Simulation summary

bare (-111) surface of monoclinic ZrO2, C atom (bonded to 4 F) of intact adsorbed CF4, surface concentration Γ = 0.75 nm⁻² by r²SCAN ΔSCF on r²SCAN+rVV10 geometries (remark: not checked against measurements) => initial-state contribution to the C 1s core-level shift relative to C bonded to 4 F in gas-phase CF4 0.92 eV
HfO2 (amorphous, 6.7 surface OH per nm²), C atom (bonded to 3 H and N; one of 4 alike) of intact adsorbed SiMe2(NMe2)2, surface concentration Γ = 0.84 nm⁻² by r²SCAN ΔSCF on r²SCAN+rVV10 geometries (remark: not checked against measurements; one small patch, and a learned potential made the glass) => C 1s BE shift (initial-state only, vs. C bound to 3 H and N in (Me2N)2SiMe2 gas) 0.16 eV